r2SCAN+U, scaled to measurement predicts that TaO(PO4) (P4/nmm, #129) (ion: Mn4+) has an energy of Mn⁴⁺'s ²E line from r2SCAN+U of 1.64 eV.

DFT-PBE gives the Ag film deposited at 0.01 ML/s on the Pd(100) substrate held at 252 K a descent barrier of 0.468 eV.

DFT-r2SCAN predicts that KSi(CN2)N (Pca21) has a formation energy of -0.70 eV per atom.

DFT-r2SCAN gives LaRh3B2 (C2/m, #12) a density of 8.98 g/cm³, an energy above competing phases of 201 meV/atom, a cohesive energy of 5.98 eV/atom and a states at Fermi level of 0.23 per eV per atom.

DFT-r2SCAN gives Ba2AuGa (Amm2, #38) a density of 6.54 g/cm³, an energy above competing phases of 52 meV/atom, a cohesive energy of 3.17 eV/atom and a states at Fermi level of 0.64 per eV per atom.

r2SCAN+D4 predicts that rhombohedral BiAlO3 (R3c, #161) has a holes' least distance to the next band, among the states near their edge of 0.27 eV, a hole mass in the lightest direction of 2.36 mₑ, a hole mass in the heaviest direction of 2.74 mₑ and a holes' distance to the next band at their edge of 0.71 eV.

ΔSCF r2SCAN predicts that the neutral charge state of OV in 3C-SiC under an applied strain of (−0.3, −0.3, 0)% has a zero-phonon line of 1.198 eV.

DFT-r2SCAN predicts that P in Si(001) at −3.2% strain under Sb at Δμ = −0.55 eV has a surface energy of 0.968 J/m², a clearing potential of -0.975 eV and a distance to a phase boundary of 0.42 eV.

RPBE gives Ti5Sn3 (0001) (P6_3/mcm, #193) an adsorption energy of Cl by RPBE of -2.15 eV, an adsorption energy of OH by RPBE of -1.98 eV and an adsorption energy of Cl less that of OH by RPBE of -0.17 eV.

Quantum ESPRESSO (PBE) predicts that a 4H-GaN epilayer (7 µm, 1E16 cm⁻³ doping) has a breakdown voltage of 922 V, a log10 of the tunnelling current at breakdown of -0.0312 A/cm², a field at which electrons ionise 10⁴ times per cm of 2.41 MV/cm and a holes' ionisation threshold of 2.88 eV.

VASP (PBEsol with hybrid band edges) predicts that GaSb, doped with 10^19.35 cm⁻³ Zn, grown at 425 °C with anion share 0.5 and 10^−1 bar of hydrogen, annealed at 425 °C (remark: in holes, at the solubility limit) has a log10 of the doping limit per cm³ of 20.00.

As measured, Nb3Pt (Pm-3n) has a band gap of 0 eV (A15, a metal, no gap). DFT-r2SCAN predicts that A15 Nb3Pt (Pm-3n) has a calculated band gap of 0.00 eV.